formula & system & method & remark & result \\
\hline
stepped Si(001)-(2×1) with rebonded SB steps, H-terminated except at the reaction site & reaction NH3(g) → NH2* + H* (dissociative adsorption) at the two atoms of the upper terrace's last dimer (bare Si and bare Si), A = 4.73 nm² per surface cell & transition-state theory on r²SCAN+rVV10 & this method missed its lab check on barriers & log10 of the number of barrier crossings per second per free site from the gas at 1 Torr, 800 °C 4.9; log10 of the number of barrier crossings per second per free site from the gas at 1 Torr, 1000 °C 4.6; log10 of the rate constant in s⁻¹ from the adsorbed state at 400 °C 8.7; log10 of the rate constant in s⁻¹ from the adsorbed state at 600 °C 9.7; log10 of the rate constant in s⁻¹ from the adsorbed state at 800 °C 10.3; log10 of the rate constant in s⁻¹ from the adsorbed state at 1000 °C 10.7 \\
α-cristobalite SiO$_2$(101) surface with 4.9 single silanol groups/nm² & reaction O-H* + SiH3(NMe2) → O-SiH3* + HNMe2 (first ligand exchange), in-plane supercell area of 1.63 nm² & transition-state theory on r²SCAN+rVV10 & this method missed its lab check on barriers & log10 of the number of barrier crossings per second per free site from the gas at 1 Torr and 100 °C 3.8; log10 of the number of barrier crossings per second per free site from the gas at 1 Torr and 200 °C 3.0; log10 of the number of barrier crossings per second per free site from the gas at 1 Torr and 300 °C 2.5; log10 of the number of barrier crossings per second per free site from the gas at 1 Torr and 400 °C 2.1; log10 of the rate constant (s⁻¹) for reaction from the adsorbed state at 100 °C 6.2; log10 of the rate constant (s⁻¹) for reaction from the adsorbed state at 200 °C 7.3 \\